Calculated properties

Hf5Zn in P-62m by HSE06 => lowest q = 0 optical phonon frequency ν_opt (minus sign if imaginary) 53.15 cm⁻¹